Calculated properties

CsNi4Sc16Ge4Te16 (space group No. 187) by r²SCAN+rVV10 → net magnetic moment μ 0.0 μB/atom
Sr2TiGeO6 (space group No. 123) by LDA → net magnetic moment μ 0.0 μB/atom
Cu2NiGe (space group No. 59) by LDA → bulk modulus 190 GPa
IrCuGa2 (space group No. 123), (102) face by r²SCAN → vacuum work function 4.7 eV
Ta10Se5S14 (space group No. 146) by r²SCAN+rVV10 → formation energy from the elements -1.2 eV per atom
Sc2CO (space group P-6m2) by r²SCAN → mass per unit volume 3.48 g/cc, decomposition energy ΔEd (compound minus competing phases) 178 meV/atom, density of states at the Fermi energy 0.01 per eV per atom
Mg3Zn15Ge2F40 (space group No. 1) by HSE06 → mass per unit volume 4.51 g/cc
MnAl2Si (space group No. 129) by r²SCAN → formation energy from the elements -0.1 eV per atom
V2O5 (space group No. 99), (001) face by r²SCAN (remark: may be polar) → surface energy σ 0.2 J/m2
TaFeCo (space group No. 74) by r²SCAN → current spin polarization P (majority minus minority) 37 %, smallest principal plasma frequency 3.55 eV, plasma frequency maximized over polarization directions 3.79 eV, resistivity–MFP product 9.7 10⁻¹⁶ Ω m², (ρλ)_min (best transport axis) 9.3 10⁻¹⁶ Ω m², ρ0λ along the worst transport axis 10.3 10⁻¹⁶ Ω m²
Ag3AuSiO4 (space group No. 2) by r²SCAN → average volume per atom 15 Å³/atom
Ta3InC2S2 (space group No. 166) by r²SCAN → mass per unit volume 9.91 g/cc, decomposition energy ΔEd (compound minus competing phases) 13 meV/atom, atomization energy per atom 6.73 eV per atom, density of states at the Fermi energy 0.28 per eV per atom
In2Si2O7 (space group No. 12) by HSE06 (remark: or more) → minimum vertical separation between the two lowest conduction bands near the CBM (HSE06) 3 eV
SrLaAlO4 (space group No. 63), (010) face by r²SCAN → VBM depth below vacuum 4.1 eV
Pb2(BF4)F3 (space group P-1), (010) surface by r²SCAN+rVV10 (remark: perhaps lowered by a distortion) → surface energy σ 0.3 J/m2
BaHgS2 (space group No. 26), (120) face by r²SCAN+rVV10 → surface energy σ 0.6 J/m2
MgNb4O10 (space group P1), interstitial H by the study of a defect (r²SCAN, against HSE06's band edges) → defect formation energy E_f (EF at midgap, most favorable chemical potentials) 0.54 eV
Sr23AgW7ReO48 (space group No. 2) by r²SCANh → average volume per atom 15 Å³/atom
SrCaEr6Ir14Si14 (space group No. 99) by r²SCAN, for its lowest face → surface energy γ 0.37 J/m2, workfunction ϕ 2.66 eV
CuCrO4 (space group No. 4) by r²SCAN+U+rVV10 → largest site-resolved magnetic moment 0.69 Bohr magnetons, magnetisation μ0M 0.00 T, min(E_non-FM) − EFM -25.3 meV per magnetic atom
GeSi17C18 (space group No. 6) by HSE06+D3 → calculated band gap with SOC 3.03 eV, decomposition energy ΔEd (compound minus competing phases) 21 meV/atom
HoSc3Se (space group No. 57) by a learned potential, on a structure that the potential relaxed and DFT didn't → V_MLIP (MLIP-relaxed geometry, not DFT-relaxed) 24.53 Å³/atom, energy of formation ΔEf from a machine-learned interatomic potential at the geometry optimized with that potential rather than DFT -0.760 eV per atom, MLIP energy above competing phases (MLIP-relaxed structure, no DFT relaxation) 46 meV/atom
V5Mn4FeCu2 (space group No. 51), (001) face, slab: large by learned potential, on a structure that it relaxed and DFT didn't → machine-learning force field (MLFF) adsorption energy ΔE_ads of H at a geometry relaxed only with the MLFF -0.26 eV, machine-learning force field (MLFF) adsorption energy ΔE_ads of S at a geometry relaxed only with the MLFF -1.34 eV, ΔΔE_ads(H − S) with both relaxation and energies from a machine-learning interatomic potential and no DFT relaxation 1.07 eV
Nd2Si3O9 (space group No. 193) by derived from a search for surface states (r²SCAN) (remark: 4f levels left out) → surface-to-bulk band gap ratio (semilocal DFT) 80 %